Computed values

| compound | case | functional | remark | result |
|---|---|---|---|---|
| hydrolytic Si–N scission by liquid H2O in a Si(NHSiH3)2(NH2)-NH2 cluster representing silicon nitride | associative reaction in pure water with 3 more waters included explicitly | ωB97M-V/C-PCM//B3LYP-D4 | this method missed its lab check; the change with temperature is unreliable; ωB97M-V's Si-N barriers are far below those from measured etch rates | log10 of the Eyring rate constant per bond (s⁻¹) in pure water at 80 °C -1.1; log10 of the Eyring rate constant per bond (s⁻¹) in pure water at 160 °C -0.1 |
| GeH(GeH3)2-H + H2O2 reaction (Ge–H oxidation, aqueous, Ge cluster model) | 1 further explicit water, etchant at 1 mol/L, one-step oxidation | ωB97M-V/C-PCM//B3LYP-D4 | this method missed its lab check; the change with temperature is unreliable; B3LYP-D4 and ωB97M-V disagree, so the saddle may be misplaced; probably too high, as this functional overestimates saddles with a long O-O bond; ωB97M-V's barriers for Ge and SiGe are far above those from measured etch rates | log₁₀(k_TST/s⁻¹) per bond (80 °C, [etchant] = 1 M) -14.4 |
| aqueous-phase scission of the silicon–oxygen bond in Si(OH)3-OSi(OH)3 (a molecular model for SiO2) by the F⁻ ion | with 4 extra explicit water molecules and 1 M etchant, via an associative route | LC-ωPBE-D3(BJ)/SMD//B3LYP-D4 | this method missed its lab check; the change with temperature is unreliable | log₁₀(k_TST/s⁻¹) per bond (80 °C, [etchant] = 1 M) 2.6 |
| Ga-P bond-breaking step in wet etching of GaP (modeled by the Ga(OH)2(H2O)-PH2 cluster) by liquid water | +3 explicit H2O, pure H2O, hydrolysis | LC-ωPBE-D3(BJ)/SMD//B3LYP-D4 | this method missed its lab check; the change with temperature is unreliable; the metal has fewer neighbors than in many solids, so may react far more easily than its film; the metal may hold too few waters; ωB97M-V's barriers on metals are below measured ones | log10 of the Eyring rate constant per bond (s⁻¹) in pure water at 80 °C 3.7; log10 of the Eyring rate constant per bond (s⁻¹) in pure water at 160 °C 3.7 |
| aqueous cleavage of the Si-O bond of Si(CH2CH2CF3)(OH)2-OSiH3 (a cluster model of a low-k film or a silane's monolayer) by F⁻ | with 3 extra explicit water molecules and 1 M etchant, via an associative route | ωB97M-V/C-PCM//B3LYP-D4 | this method missed its lab check; the change with temperature is unreliable | log₁₀(k_TST/s⁻¹) per bond (80 °C, [etchant] = 1 M) 2.1 |
| HF2⁻-induced splitting of Zr(OH)3-OZr(OH)3 (ZrO2 model cluster) at its Zr–O bond under aqueous conditions | 3 additional explicit water molecules, 1 M etchant, pathway in which the metal first binds the incoming group | LC-ωPBE-D3(BJ)/SMD//B3LYP-D4 | this method missed its lab check; the change with temperature is unreliable; the metal has fewer neighbors than in many solids, so may react far more easily than its film; the metal may hold too few waters; ωB97M-V's barriers on metals are below measured ones; forms with a further bridge, which can be much lower, were left out | log₁₀(k_TST/s⁻¹) per bond (80 °C, [etchant] = 1 M) 5.4 |
| aqueous Si(OH)2F-OSi(OH)3 + H3PO4 + H3O⁺ reaction (Si–O cleavage, SiO2 cluster model) | 3 additional explicit water molecules, 1 M preassociated etchant, associative pathway | r²SCAN-D4/SMD//B3LYP-D4 | this method missed its lab check; the change with temperature is unreliable | decadic logarithm of the Eyring–Polanyi rate per bond in s⁻¹ at 80 °C with the pre-formed etchant complex at 1 mol dm⁻³ 4.4; decadic logarithm of the Eyring–Polanyi rate per bond in s⁻¹ at 160 °C with the pre-formed etchant complex at 1 mol dm⁻³ 3.8 |
| aqueous Si(OH)2F-OSiH3 + HF + H3O⁺ reaction (Si–O cleavage, SiO2 cluster model) | 3 additional explicit water molecules, 1 M preassociated etchant, associative pathway | r²SCAN-D4/SMD//B3LYP-D4 | this method missed its lab check; the change with temperature is unreliable | decadic logarithm of the Eyring–Polanyi rate per bond in s⁻¹ at 80 °C with the pre-formed etchant complex at 1 mol dm⁻³ 3.4 |
| cleavage of the Si–Si bond in the Si cluster model Si(OH)3-SiH3 by HF in water | no further explicit waters, etchant at 1 mol/L, direct path with no adduct | LC-ωPBE-D3(BJ)/SMD//B3LYP-D4 | this method missed its lab check; the change with temperature is unreliable | log₁₀(k_TST/s⁻¹) per bond (80 °C, [etchant] = 1 M) -12.6 |
| the aqueous cleavage of the Si-O bond of Si(OH)2F-OSi(OH)3 (a cluster model of SiO2) by water (helped by HF) | 3 further explicit waters, etchant at 1 mol/L, associative path | r²SCAN-D4/SMD//B3LYP-D4 | this method missed its lab check; the change with temperature is unreliable | log₁₀(k_TST/s⁻¹) per bond (80 °C, [etchant] = 1 M) 1.3 |
| the aqueous cleavage of the Si-H bond of SiH2(GeH3)-H (a cluster model of SiGe) by F⁻ | 3 further explicit waters, etchant at 1 mol/L, associative path | DLPNO-CCSD(T)/CBS//B3LYP-D4 plus ωB97M-V/SMD solvation | this method missed its lab check; the change with temperature is unreliable | log₁₀(k_TST/s⁻¹) per bond (80 °C, [etchant] = 1 M) -7.0 |
| the aqueous cleavage of the Si-O bond of Si(OSiH3)3-OH (a cluster model of SiO2) by HF with HCl | 3 further explicit waters, etchant at 1 mol/L, its parts already together, associative path | PBE0-D3(BJ)/SMD//B3LYP-D4 | this method missed its lab check; the change with temperature is unreliable | decadic logarithm of the Eyring–Polanyi rate per bond in s⁻¹ at 80 °C with the pre-formed etchant complex at 1 mol dm⁻³ 0.7 |
| aqueous cleavage of the Si-O bond of Si(CH2SiH3)(OH)2-OSiH3 (a cluster model of a low-k film or a silane's monolayer) by OH⁻ | with 3 extra explicit water molecules and 1 M etchant, via an associative route | ωB97M-V/C-PCM//B3LYP-D4 | this method missed its lab check; the change with temperature is unreliable | log₁₀(k_TST/s⁻¹) per bond (80 °C, [etchant] = 1 M) 4.1 |
| aqueous oxidation of the Si-Si bond of Si(OH)-Si under the dimer of a nine-atom cage cut from Si(100) and capped with H (a cluster model of silicon) by peracetic acid | 1 M etchant, +3 explicit H2O, multi-step oxidation | r²SCAN-D4/SMD//B3LYP-D4 | this method missed its lab check; the change with temperature is unreliable | log₁₀(k_TST/s⁻¹) per bond (80 °C, [etchant] = 1 M) 2.2 |
| wet-etch step in which aqueous HF2⁻ and NH4⁺ together break the Si-O bond of the SiO2 model Si(OH)F2-OSiH3 | 3 additional explicit water molecules, 1 M preassociated etchant, associative pathway | r²SCAN-D4/SMD//B3LYP-D4 | this method missed its lab check; the change with temperature is unreliable | decadic logarithm of the Eyring–Polanyi rate per bond in s⁻¹ at 80 °C with the pre-formed etchant complex at 1 mol dm⁻³ 7.2 |
| the aqueous cleavage of the Zr-O bond of ZrF3-OZr(OH)3 (a cluster model of ZrO2) by HCl | 3 further explicit waters, etchant at 1 mol/L, its parts already together, a path on which the metal first binds the new group | LC-ωPBE-D3(BJ)/SMD//B3LYP-D4 | this method missed its lab check; the change with temperature is unreliable; the metal has fewer neighbors than in many solids, so may react far more easily than its film; the metal may hold too few waters; ωB97M-V's barriers on metals are below measured ones; forms with a further bridge, which can be much lower, were left out | decadic logarithm of the Eyring–Polanyi rate per bond in s⁻¹ at 80 °C with the pre-formed etchant complex at 1 mol dm⁻³ 4.3 |